Computed values

When polar orthorhombic HfO<sub>2</sub> (space group Pca2_1) with 3.12% of the cations replaced by Y and 1.56% of the anions replaced by H (fully relaxed, single Hf<sub>31</sub>YO<sub>63</sub>H SQS) is calculated with HSE06 on r2SCAN+rVV10 geometries (remark: not checked against measurements), the computed E<sub>g</sub> (counting any defect levels) is 5.99 eV. We ran HSE06 on r2SCAN+rVV10 geometries on a bilayer of GaSe-type Ga2SeTe (Te-Ga-Ga-Se from the bottom) on ZrSe2 in AbC AbbA stacking (sites lettered from the bottom, anions in capitals, strained to a common lattice) (remark: not checked against measurements) and found that its computed E<sub>g</sub> is 0.47 eV.